O-terminated TiN(111) (1 ML of O on the sites of the next N layer, with H on one third of the O atoms), C atom (in C11H24HfN3, which has no bond to the surface; bonded to H, 2 C and Hf; one of 5 alike) of reacted HfCp(NMe2)3 (turned into C11H24HfN3 (with H from the slab, with no bond to the surface)), surface concentration Γ = 0.62 nm⁻² by PBEsol ΔSCF on r²SCAN+rVV10 geometries (remark: its lab check passed, but had no case like this; an idealized termination; other products may be lower; the hole is probably overscreened in this small cell; a charge-transfer final state, so the main line may lie higher) => C 1s core-level binding energy (CLBE, Fermi-level reference, aligned to one measured peak) 285.86 eV
α-cristobalite SiO2(101) with OSiMe3 and OH coverages of 2.4 and 2.4 nm⁻², C atom (in a molecule with no bond to the surface; bonded to H and 2 N; C-N 1.32 to 1.35 Å) of intact adsorbed 1,2,4-triazole, surface concentration Γ = 0.61 nm⁻² by PBEsol ΔSCF on r²SCAN+rVV10 geometries (remark: its lab check passed, but had no case like this; one of several forms of this termination) => C 1s binding energy (referenced to the vacuum level of the adsorbate-free surface, calibrated to one measured line) 291.21 eV
hydroxylated wurtzite ZnO(0001), with 5.6 bridging OH per nm², C atom (in C2H5; bonded to 3 H and C) of reacted GaEt3 (split into C4H10Ga (on O) and C2H5 (on Zn)), coverage 0.92 per nm² by PBEsol ΔSCF on r²SCAN+rVV10 geometries (remark: its lab check passed, but had no case like this; the slab has an unscreened polarization field; the slab's own field lowers the top's lines by roughly 0.2 eV against the substrate's; other products may be lower) => C 1s binding energy (referenced to the vacuum level of the adsorbate-free surface, calibrated to one measured line) 287.63 eV
W(110), with half a layer of O in threefold hollows (2×1), C atom (in C6H18N3Ti; bonded to 3 H and N; one of 6 alike) of the adsorbed product of the step Ti(NMe2)4 → Ti(NMe2)3* + NMe2*, coverage 0.88 per nm² by r²SCAN ΔSCF on r²SCAN+rVV10 geometries (remark: its lab check passed, but had no case like this; the product may have lower forms) => C 1s core-level binding energy (CLBE, Fermi-level reference, aligned to one measured peak) 285.14 eV
fluorinated monoclinic HfO2(-111) surface (18.3 F/nm²), C atom (bonded to 2 H, O and C; C-O 1.47 Å, C-C 1.50 Å; one of 3 alike) of intact adsorbed Si(OEt)4, surface concentration Γ = 0.76 nm⁻² by PBEsol ΔSCF on r²SCAN+rVV10 geometries (remark: its lab check passed, but had no case like this; the surface is metastable, as it has a lower form; a bond of the surface opens) => C 1s binding energy (referenced to the vacuum level of the adsorbate-free surface, calibrated to one measured line) 293.37 eV
clean anatase TiO2(101), C atom (in C9H21O3Ti; bonded to H, O and 2 C; C-O 1.41 Å, C-C 1.52 Å) of the adsorbed product of the step Ti(OiPr)4 → Ti(OiPr)3* + OiPr*, surface concentration Γ = 0.86 nm⁻² by HSE06 ΔSCF on r²SCAN+rVV10 geometries (remark: its lab check passed, but had no case like this; the product may have lower forms) => C 1s binding energy (referenced to the vacuum level of the adsorbate-free surface, calibrated to one measured line) 292.62 eV
pristine Cu(111), C atom (bonded to H, O and 2 C; C-O 1.42 Å, C-C 1.52 Å) of intact adsorbed Ti(OiPr)4, surface concentration Γ = 0.67 nm⁻² by RPBE ΔSCF on r²SCAN+rVV10 geometries (remark: its lab check passed, but had no case like this; the hole is probably overscreened in this small cell; a charge-transfer final state, so the main line may lie higher) => C 1s core-level binding energy (CLBE, Fermi-level reference, aligned to one measured peak) 287.89 eV
bare a-InGaZnO4 surface, C atom (in C2H6N; bonded to 3 H and N; C-N 1.45 Å; one of 2 alike) of the adsorbed product of the step Hf(NMe2)3* → Hf(NMe2)2* + NMe2* (earlier: Hf(NMe2)4 dissociates at its bond to NMe2), surface concentration Γ = 0.86 nm⁻² by r²SCAN ΔSCF on r²SCAN+rVV10 geometries (remark: its lab check passed, but had no case like this; one small patch, and a learned potential made the glass; the product may have lower forms) => C 1s binding energy (referenced to the vacuum level of the adsorbate-free surface, calibrated to one measured line) 290.95 eV
Ru(0001)-(2×2) with 0.25 ML of O in hcp sites, C atom (bonded to O and 3 C; one of 4 alike) of intact adsorbed Hf(OtBu)4, surface concentration Γ = 0.57 nm⁻² by RPBE ΔSCF on r²SCAN+rVV10 geometries (remark: its lab check passed, but had no case like this; a bond of the surface opens) => C 1s core-level binding energy (CLBE, Fermi-level reference, aligned to one measured peak) 286.20 eV
hydroxylated m-ZrO2(-111) at a bridging OH coverage of 4.5 nm⁻², C atom (bonded to 3 H and Al; C-Al 1.99 Å) of intact adsorbed AlMe2Cl, surface concentration Γ = 0.75 nm⁻² by HSE06 ΔSCF on r²SCAN+rVV10 geometries (remark: its lab check passed, but had no case like this; partly dissociated, with a bond stretched by over 18%; a bond of the surface opens) => C 1s binding energy (referenced to the vacuum level of the adsorbate-free surface, calibrated to one measured line) 288.08 eV
β-Ga2O3 (010) surface without adsorbates, C atom (bonded to 3 H and N; one of 8 alike) of intact adsorbed Hf(NMe2)4, surface concentration Γ = 0.73 nm⁻² by HSE06 ΔSCF on r²SCAN+rVV10 geometries (remark: its lab check passed, but had no case like this; the surface is metastable, as it has a lower form; partly dissociated, with a bond stretched by over 18%; a bond of the surface opens) => C 1s binding energy (referenced to the vacuum level of the adsorbate-free surface, calibrated to one measured line) 291.44 eV
pristine Al(111), C atom (bonded to O and 2 C) of intact adsorbed hexafluoroacetylacetone (enol), surface concentration Γ = 0.91 nm⁻² by r²SCAN ΔSCF on r²SCAN+rVV10 geometries (remark: its lab check passed, but had no case like this) => C 1s core-level binding energy (CLBE, Fermi-level reference, aligned to one measured peak) 286.09 eV
clean α-Al2O3(0001), C atom (bonded to 3 H and N) of intact adsorbed MeNH2, surface concentration Γ = 0.73 nm⁻² by r²SCAN ΔSCF on r²SCAN+rVV10 geometries => C 1s binding energy (referenced to the vacuum level of the adsorbate-free surface, calibrated to one measured line) 292.05 eV
amorphous Si2N2O with 1.7 NH2, 3.4 OH and 3.4 NH per nm², C atom (bonded to 2 H and 2 C; one of 2 alike) of intact adsorbed butanal, coverage 0.85 per nm² by PBEsol ΔSCF on r²SCAN+rVV10 geometries (remark: its lab check passed, but had no case like this; one small patch, and a learned potential made the glass; the surface is metastable, as it has a lower form) => C 1s binding energy (referenced to the vacuum level of the adsorbate-free surface, calibrated to one measured line) 290.08 eV
bare Cu2O(111), C atom (in C2H5; bonded to 3 H and C) of reacted ZnEt2 (split into C2H5Zn (on Cu and O) and C2H5O (with O from the slab, with no bond to the surface)), coverage 0.81 per nm² by PBEsol ΔSCF on r²SCAN+rVV10 geometries (remark: its lab check passed, but had no case like this; another termination may be more stable; the surface is metastable, as it has a lower form; includes a rearrangement of the slab; other products may be lower) => C 1s binding energy (referenced to the vacuum level of the adsorbate-free surface, calibrated to one measured line) 290.38 eV
β-Si3N4 (0001) surface without adsorbates, C atom (in C8H12Pt; bonded to H and 2 C, and to Si of the surface) of reacted Pt(MeCp)Me3 (split into C9H15Pt (on N and Si) and H (on N)), surface concentration Γ = 0.67 nm⁻² by PBEsol ΔSCF on r²SCAN+rVV10 geometries (remark: its lab check passed, but had no case like this; the surface is metastable, as it has a lower form; other products may be lower) => C 1s binding energy (referenced to the vacuum level of the adsorbate-free surface, calibrated to one measured line) 289.99 eV